Simulation summary

PBE gives the calcium platinum oxide Ca₂Pt₃O₈ [R3̄m] a total magnetic moment per atom of 0.00 μB per atom.

r²SCANh predicts that ordered Cd₀.₅Zn₀.₅S [I4̄2d] has a total magnetic moment per atom of 0.00 μB per atom.

PBE gives Cr₃NaSe₃S₂ [P2₁/m] a total magnetic moment per atom of 0.00 μB per atom.

r²SCAN+rVV10 gives the iron hafnium chloride FeHfCl₆ [P3̄1c] a total magnetic moment per atom of 0.00 μB per atom.

HSE06 predicts that Cs2Hf2O5 [C2/m] has a total magnetic moment per atom of 0.00 μB per atom.

r²SCAN+rVV10 gives Y₂GeI₂ [R3̄m] a total magnetic moment per atom of 0.00 μB per atom.

r2SCAN predicts that the chromium manganese gallium carbide CrMnGaC [R3m] has a total magnetic moment per atom of 1.21 μB per atom.

r2SCAN gives the cesium silver copper oxide Cs₂AgCuO₂ [Imm2] a total magnetic moment per atom of 0.00 μB per atom.

PBE gives FePtSb [F-43m] a total magnetic moment per atom of 0.00 μB per atom.

r2SCAN gives Rb₂SiTe₃ [C2/m] a total magnetic moment per atom of 0.00 μB per atom.

r2SCAN gives intermetallic LiPdCuAu [P4/nmm] a total magnetic moment per atom of 0.00 μB per atom.

r2SCAN predicts that Ca2Ag3Al14 [R-3m] has a total magnetic moment per atom of 0.00 μB per atom.